Computed values

compound & symmetry & system & method & remark & result \\
\hline
Ga dangling bond with two As and one O back-bond near the Al2O3/cation-terminated In0.5Ga0.5As(001) interface & - & 0.5 Å into the In0.5Ga0.5As from interface 1, the upper cation-terminated (001) face of In0.5Ga0.5As against Al2O3, total charge 0, reaction: Ga-H → bare Ga + H in a nearby bond & RPBE & one path at one site in one model; the bonds that change differ from those named; not checked against measurements & forward activation energy 1.53 eV \\
the gas-phase dissociative ionization e⁻ + Mo(C6H6) → Mo + C6H6⁺ + 2 e⁻ & - & - & PBE0-D3(BJ)//ωB97X-D3(BJ) & not checked against measurements & thermodynamic threshold energy at 0 K 10.00 eV \\
wurtzite CdSe & P63mc & interstitial Co & r2SCAN+rVV10 with HSE06 band edges & a lower state may be missing; a further charge may be stable & maximum stable charge state, q_max 2 e; lowest value of q among the stable charge states 0.00 e \\
anatase TiO2 co-doped with 2 Mg and 4 Ta on Ti sites per 12 formula units & - & lowest-energy configuration found, relaxed to zero stress, space group P-1, parent anatase axes with a ≤ b & PBEsol & the same calculation in r2SCAN+rVV10 missed its lab check & wavenumber of the soft transverse optical phonon polarised along a 117 cm⁻¹; soft-mode frequency along the b axis 98 cm⁻¹; soft TO mode frequency for E ∥ c 318 cm⁻¹; soft-mode fraction of the ionic dielectric constant along a 0.17; ratio of the soft-mode dielectric strength to the ionic permittivity along b 0.14; soft-mode fraction of the ionic dielectric constant along c 0.13 \\
a-In–Ga–Zn–O with cation ratio In:Ga:Zn = 1:1:4 & - & In atom (bonded to 5 O; to 6 O without the defect; 2.69 Å from the defect) at interstitial H (charge -1; as a hydroxyl; nearest metals Zn at 2.2 Å, Zn at 2.7 Å, In at 2.7 Å, Zn at 2.7 Å and Zn at 2.8 Å) & r2SCAN & not checked against measurements; a learned potential made the glass; it may ionize in a larger cell; metals trap two of the electrons, and in HSE06 such forms are almost never as stable as charge +1; without the cell's charged background, about 0.2 eV higher per unit of positive charge; with the core hole its sign may differ & initial-state ΔBE(In 1s) vs. the In mean in the defect-free film 0.00 eV; In 1s BE shift (initial state only, same atom, defective minus pristine) -0.27 eV \\
N(CH3)2-covered Si/Ti-terminated Ti5Si3(0001) & - & slab cell with a surface area of 1.44 nm² & rev-vdW-DF2 & not checked against measurements; the surface itself rearranges; a forced packing, past saturation & average formation energy per adsorbate at a coverage of 6.9 nm⁻², relative to gas-phase CH4, NH3 and H2 1.95 eV \\
a-In–Ga–Zn–O with cation ratio In:Ga:Zn = 3:1:2 & - & 10 non-hydroxyl O atoms (those within 4 Å of the defect) at interstitial H (charge +1; as a hydroxyl; nearest metals Zn at 2.2 Å, Ga at 2.5 Å, In at 2.6 Å, In at 2.9 Å and In at 2.9 Å) & r2SCAN & not checked against measurements; a learned potential made the glass; without the cell's charged background, about 0.2 eV higher per unit of positive charge & mean initial-state ΔEB(O 1s) relative to the same atoms with no defect 0.09 eV \\
a Si dangling bond (backed by three Si) near the interface of HfO2/SiO2 on Si(001) & - & 0.6 Å into the Si from interface 4, the lower (001) face of Si against SiO2, total charge 0, reaction: Si-H + H2O → Si-OH + H2 & HISS & one path at one site in one model; an end point may not be fully relaxed; more than one step, with one saddle converged; the products have a lower arrangement; not checked against measurements & ETS − EFS 1.90 eV \\
MeSH adsorbed on Si0.5Ge0.5(100)-(2×1), with one H on each dimer atom & - & undissociated, 0.82 molecules/nm² & r2SCAN+rVV10 & one random arrangement of the alloy & net charge of the adsorbed species by Bader partitioning -0.02 e; change in vacuum level on adsorption 0.32 eV \\
(01-12) surface of α-AlF3 at its pentacoordinate site & - & reaction Al* + N2H4(g) → Al(N2H4)* at a top Al atom (originally bonded to 5 F), 1.92 nm² slab cell & ωB97M-V//r2SCAN+rVV10 & not checked against measurements & reaction energy of ligand uptake -2.47 eV \\
solid Ru(C5Me5)(C11H11) (C11H11 has SMILES Cc1ccc(C)[c-]2cccc12) & - & molecular crystal, SG P21/c, 4 f.u./primitive cell & r2SCAN-D4//rev-vdW-DF2 & the same calculation in rev-vdW-DF2 missed its lab check on differences between like compounds & electronic sublimation energy (no vibrational corrections) 109.3 kJ/mol; Δ_subH at 298 K (approximated by static Δ_subE − 2RT) 104.4 kJ/mol; ΔE_disp (D4 part of the static sublimation energy) 76.5 kJ/mol \\
t-phase Hf0.5Zr0.5O2 (space group P42/nmc) with 6.25 cation% Al and 3.12 cation% W & - & stress-free, Zr15Hf14Al2WO64 SQS supercell, one configuration & r2SCAN & the same calculation in r2SCAN+rVV10 missed its lab check; the tetragonal cell is distorted, and is tetragonal only on average; the cell is held, and may deform if free & mean static relative permittivity at constant strain 61.6; smallest principal static relative permittivity, strain-clamped 19.1; intermediate principal static κ at fixed strain 52.9; ε_max^S (static, largest principal value) 112.8 \\
clean monoclinic WO3(001) & - & ordered monolayer of the carboxylic acid C13H26O2 (R-COOH → RCOO* + H*, R = dodecyl, H* on a surface anion) & BEEF-vdW on rev-vdW-DF2 geometries & not checked against measurements; a small difference, which magnifies errors; at one density or more, protons moved, so the layer isn't quite the equation's product & differential reaction energy per molecule from 1.84 to 3.69 molecules/nm² (negative = favorable) -1.7 eV \\
gas-phase ion-pair dissociation e⁻ + RuCl2(CO)3 → RuCl(CO)3⁺ + Cl⁻ + e⁻ & - & - & ωB97M-V//ωB97X-D3(BJ) & not checked against measurements & thermodynamic threshold energy at 0 K 7.36 eV \\
MnCl2(10-14) & - & reaction Mn(py)2* + 2 Cl* → Mn vacancy + MnCl2(py)2(g) (py = pyridine) at a top Mn atom (originally bonded to 5 Cl), 1.58 nm² cell & ωB97M-V//r2SCAN+rVV10 & not checked against measurements; a state may be metastable & E_des of the etch product 2.45 eV \\
the aqueous cleavage of the Si-H bond of SiF3-H by HF2⁻ & - & 3 further explicit waters, etchant at 1 mol/L, associative path & PBE0-D3(BJ)/SMD//B3LYP-D4 & this method missed its lab check; no saddle was found, so a constrained structure stands in for it; in ωB97M-V/SMD it lies below a neighboring minimum, so is no barrier from that side & free energy of the Si–F bond-forming transition state TS1 relative to the isolated reactants at 25 °C 30.4 kJ/mol \\
[Pt(H2O)4]²⁺ + C3H3N2⁻ = [Pt(C3H4N2)(OH)(H2O)2]⁺ + H2O (aqueous) & - & ligand, in any protonation state: imidazole & PBE0-D3(BJ)/SMD//B3LYP-D4 with 12 explicit outer waters & the same calculation in ωB97M-V/SMD missed its lab check; the method's mean absolute error on like measurements is 2.2 log units & log K for binding at 25 °C 26.1 \\
α-Ti & P63/mmc & Zr on Ti's site & RPBE & the same calculation in PBEsol missed its lab check & lowest eigenvalue of the elastic dipole tensor (positive for lattice expansion) 4.0 eV; P2, elastic dipole tensor eigenvalue with P1 ≤ P2 ≤ P3 (positive for expansion) 4.1 eV; highest principal component of the elastic dipole tensor, P_max (positive for expansion of the host) 4.1 eV \\
diffusion of the Si self-interstitial along the coincidence interface of Si-terminated CoSi2(111) with Ta-terminated WC-type TaN(0001) & - & 7:12 supercell match, relative rotation 10.9°, with the strain (-2.2% and -2.2%) applied to TaN & r2SCAN & this method missed its lab check; an idealized interface; may depend on the cell's width; the defect's lowest form includes an antisite, and might come apart & defect segregation energy with respect to bulk CoSi2 (negative = bound) -0.75 eV \\
aqueous Si-O scission with H3PO4 as the etching species (SiF3-OSi(OH)3 cluster for SiO2) & - & explicit solvation by 3 further H2O, 1 mol dm⁻³ etchant, by an associative mechanism & ωB97M-V/SMD//B3LYP-D4 & this method missed its lab check; in ωB97M-V/SMD it lies below a neighboring minimum, so is no barrier from that side & relative Gibbs energy of the third transition state (hydrogen transfer, 25 °C, separated reactants = 0) 17.4 kJ/mol \\
gaseous TiMeCl⁻ & - & doublet, anion of: chloro(methyl)titanium & PBE0-D3(BJ)//ωB97X-D3(BJ) & a ground state's spin is unsure & electronic energy of the quartet relative to the doublet -0.07 eV \\
a-Al2O3 surface at a coverage of 7.2 OH/nm² & - & band of the Al-O stretch of OH bonded to Al (mixed with the bend of OH bonded to Al; the 3rd highest in wavenumber of 3 such; one mode per cell), 1.1 nm² per periodic cell & r2SCAN+rVV10 & one small patch, and a learned potential made the glass; less sure, as it couples to atoms that were held & relative contribution of the named vibration to the band 25 % \\
gas-phase reaction In(NEt2)3 + H2O → In(NEt2)2(OH) + HNEt2 & - & - & r2SCAN-D4//PBE0-D3(BJ) & not checked against measurements & reaction enthalpy at 298 K -30.4 kJ/mol \\
CF4(a) → CF3(a) + F(a) on the Ru(0001) facet & - & - & rev-vdW-DF2 & - & stretched F-C bond length in the TS geometry (bond breaking) 2.12 angstrom; TS imaginary mode frequency with a frozen slab (absolute value) 207 cm⁻¹; net QTAIM charge on the adsorbate in the transition state -0.47 e; zero-point vibrational energy correction to the forward reaction barrier -0.10 eV \\
low quartz (O2Si) & - & phosphorus atom occupying an oxygen lattice site (PO), net spin moment: 0 μB for charge +3, 1 μB for charge +2 & DD-r2SCAN & it has rearranged away from the named sites; one charge is never the lowest (negative U); a lower electronic state was found; an unsure charge correction; such values missed their lab check & vertical optical emission energy, conduction band to defect, charge +3 before capture 4.98 eV; vertical photoionisation energy for electron release from charge state +2 10.04 eV; Eem for hole capture at q = +2 (vertical, if radiative) 0.54 eV; vertical hole photoionization energy of the defect in charge state +3 5.60 eV \\
reduced-density amorphous InGaZnO4 (ρ = 4.75 g cm⁻³) & - & O atom (bonded to 1 In, 1 Ga and 1 Zn; 2.65 Å from the defect) at an O vacancy (charge 0; the missing O was bonded to 1 In, 1 Ga and 1 Zn; nearest metals In at 1.6 Å, Ga at 1.7 Å, Zn at 1.8 Å, In at 3.7 Å and Zn at 4.0 Å) & r2SCAN & not checked against measurements; a learned potential made the glass; with the core hole its sign may differ & initial-state ΔBE(O 1s) vs. the O mean in the defect-free film -0.09 eV; O 1s BE shift (initial state only, same atom, defective minus pristine) 0.14 eV \\
aqueous-phase reaction of HCl with GeH2(GeH3)–OH (germanium cluster model) that breaks the Ge–O bond & - & associative route in 1 M pre-associated etchant with 3 extra explicit solvent waters & ωB97M-V/C-PCM//B3LYP-D4 & this method missed its lab check & ΔG of the reactant complex vs. separated reactants (25 °C) 11.7 kJ/mol; Gibbs activation energy ΔG‡ of TS1 measured from the separate reactants (2 H transfers with formation of the Ge-Cl bond, 25 °C) 25.0 kJ/mol; G(adduct intermediate) − G(separated reactants) at 25 °C -11.1 kJ/mol; ΔG(separated reactants → product complex) at 25 °C -10.8 kJ/mol \\
N dangling bond (backed by two Si) near the interface of Si3N4 on Si(001) & - & 4.1 Å into the amorphous Si3N4 from interface 2, total charge 0, reaction: N• + H2 → N-H + H & HSE06 & one path at one site in one model; the start was held apart, and is no minimum; the H2 is bound to the site; the released atom ends up bonded, not free; a carrier stays in the bands, so the reacting atoms have another charge; not checked against measurements & reaction energy -0.89 eV \\
m-HfO2 & - & ruthenium atom occupying a hafnium lattice site (RuHf), net spin moment: 2 μB for charge 0, 1 μB for charge -1 & DD-r2SCAN & such barriers missed their lab check, and real ones can be far lower & ΔEb for e⁻ capture (Marcus), initial charge state 0 1.81 eV \\
Ga_Al in Al3Ta(110) (Al termination, depth 1.1 Å) & - & - & BEEF-vdW on rescaled rev-vdW-DF2 geometries & the same calculation in rev-vdW-DF2 missed its lab check on pure metals & reaction energy of Ga-for-Al substitution by GaH3 gas, with 3/2 H2(g) and solid Al as by-products -1.27 eV; segregation energy ΔE_seg referenced to a like site 4.0 Å beneath the surface (negative values favour this site) -0.04 eV \\
Ca and Ta co-doped wurtzite GaN (4.17% and 2.08% of cation sites, respectively) & - & stress-free, Ga45Ca2TaN48 SQS supercell, one configuration & HSE06 & not checked against measurements & stiffened longitudinal acoustic velocity along c 7.74 km/s \\
clean, 2×1-reconstructed (001) face of silicon & - & band of the rock of SiH3 bonded to C (the higher in wavenumber of 2 such; 2 modes per cell) at the reacting site after the step SiH4(g) → SiH3* + H* (at the two atoms of one dimer (bare Si and bare C)), 2.4 nm² per periodic cell & r2SCAN+rVV10 & not checked against measurements; this method's intensities are noisy on Si and Ge, and weak ones by twofold or more; the structure has an imaginary mode, so may not be a minimum; the product may have lower forms & integrated IR absorption intensity per cell, polarised along the surface normal 2.9 km/mol \\